First-principles data

r2SCAN+U gives NiTlAsO4 (R-3) an As 4s electron count per atom (filled states) of 0.5, a centre of gravity of the occupied As 4s states with respect to the top of the valence band of -8.78 eV, an As 4p electron count per atom (filled states) of 1.2, a centre of gravity of the occupied As 4p states with respect to the top of the valence band of -4.99 eV, an O 2p electron count per atom (filled states) of 5.0 and a centre of gravity of the occupied O 2p states with respect to the top of the valence band of -2.74 eV.

DFT (r2SCAN) predicts that ZnPdCoSc (F-43m) has a Zn 3d electron count per atom (filled states) of 10 and a DOS-weighted average of E − EF over occupied Zn 3d states of -7.01 eV.

r2SCAN+U gives BaCo(PO4)2 (R-3) an O 2p electron count per atom (filled states) of 5.0 and a centre of gravity of the occupied O 2p states with respect to the top of the valence band of -2.74 eV.

DFT (r2SCAN) predicts that Fe2CaP2 (I4/mmm) has a Fe 3d electron count per atom (filled states) of 6.9, a DOS-weighted average of E − EF over occupied Fe 3d states of -2.62 eV, a P 3p electron count per atom (filled states) of 4.1 and a DOS-weighted average of E − EF over occupied P 3p states of -4.15 eV.

DFT (r2SCAN) gives PbMgHgF6 (P-31c) a Pb 6s electron count per atom (filled states) of 1.9, a centre of gravity of the occupied Pb 6s states with respect to the top of the valence band of -4.37 eV, a Pb 6p electron count per atom (filled states) of 0.6, a centre of gravity of the occupied Pb 6p states with respect to the top of the valence band of -3.39 eV, a Hg 5d electron count per atom (filled states) of 9.9 and a centre of gravity of the occupied Hg 5d states with respect to the top of the valence band of -4.18 eV.

r2SCAN+rVV10 gives C19H12ClF3O3 (P-1) a C 2p electron count per atom (filled states) of 2.6, a centre of gravity of the occupied C 2p states with respect to the top of the valence band of -5.17 eV, a H 1s electron count per atom (filled states) of 0.6, a centre of gravity of the occupied H 1s states with respect to the top of the valence band of -6.36 eV, an O 2p electron count per atom (filled states) of 4.5 and a centre of gravity of the occupied O 2p states with respect to the top of the valence band of -4.51 eV.

r2SCAN+rVV10 predicts that Ta3TeCl7 (P-3m1) has a Cl 3p electron count per atom (filled states) of 5.3 and a centre of gravity of the occupied Cl 3p states with respect to the top of the valence band of -4.84 eV.

DFT (r2SCAN) predicts that Cs3Ca2CdF9 (P-3m1) has a Cs 5p electron count per atom (filled states) of 5.9, a centre of gravity of the occupied Cs 5p states with respect to the top of the valence band of -4.57 eV, a Cd 4d electron count per atom (filled states) of 10, a centre of gravity of the occupied Cd 4d states with respect to the top of the valence band of -4.44 eV, a F 2p electron count per atom (filled states) of 5.8 and a centre of gravity of the occupied F 2p states with respect to the top of the valence band of -0.94 eV.

r2SCAN+rVV10 gives Ag(O2)F2 (C2/m) an Ag 4d electron count per atom (filled states) of 9.3, a centre of gravity of the occupied Ag 4d states with respect to the top of the valence band of -2.79 eV, an O 2p electron count per atom (filled states) of 3.7, a centre of gravity of the occupied O 2p states with respect to the top of the valence band of -4.78 eV, a F 2p electron count per atom (filled states) of 5.6 and a centre of gravity of the occupied F 2p states with respect to the top of the valence band of -3.61 eV.

DFT (r2SCAN) predicts that Tb2SrS4 (Pnma) has a Tb 5d electron count per atom (filled states) of 1.8, a S 3p electron count per atom (filled states) of 4.9 and a centre of gravity of the occupied S 3p states with respect to the top of the valence band of -1.80 eV.

DFT (r2SCAN) predicts that Pd3IrCa2Ge4 (P-4m2) has an Ir 5d electron count per atom (filled states) of 8.2, a DOS-weighted average of E − EF over occupied Ir 5d states of -3.17 eV, a Pd 4d electron count per atom (filled states) of 9.3, a DOS-weighted average of E − EF over occupied Pd 4d states of -3.83 eV, a Ge 4s electron count per atom (filled states) of 1.5 and a DOS-weighted average of E − EF over occupied Ge 4s states of -8.99 eV.

DFT (r2SCAN) predicts that NiMnAs4 (P2/m) has a Mn 3d electron count per atom (filled states) of 5.6, a DOS-weighted average of E − EF over occupied Mn 3d states of -3.07 eV, a Ni 3d electron count per atom (filled states) of 8.7, a DOS-weighted average of E − EF over occupied Ni 3d states of -2.80 eV, an As 4s electron count per atom (filled states) of 1.7 and a DOS-weighted average of E − EF over occupied As 4s states of -11.17 eV.

DFT (r2SCAN) gives Au2Er5Sb (I4/mcm) an Er 5d electron count per atom (filled states) of 2.1, a DOS-weighted average of E − EF over occupied Er 5d states of -2.01 eV, an Au 5d electron count per atom (filled states) of 9.5, a DOS-weighted average of E − EF over occupied Au 5d states of -5.30 eV, a Sb 5s electron count per atom (filled states) of 1.5 and a DOS-weighted average of E − EF over occupied Sb 5s states of -9.89 eV.

DFT (r2SCAN) predicts that Ra5Al5Pb (P-6m2) has an Al 3p electron count per atom (filled states) of 2.7, a DOS-weighted average of E − EF over occupied Al 3p states of -2.37 eV, a Pb 6s electron count per atom (filled states) of 1.8, a DOS-weighted average of E − EF over occupied Pb 6s states of -7.99 eV, a Pb 6p electron count per atom (filled states) of 4.2 and a DOS-weighted average of E − EF over occupied Pb 6p states of -1.18 eV.

r2SCAN+rVV10 predicts that C16H10I2O2 (C2/c) has an I 5p electron count per atom (filled states) of 4.8 and a centre of gravity of the occupied I 5p states with respect to the top of the valence band of -1.50 eV.

r2SCAN+U gives V2YBa2F11 (P3_2) a F 2p electron count per atom (filled states) of 5.6 and a centre of gravity of the occupied F 2p states with respect to the top of the valence band of -6.04 eV.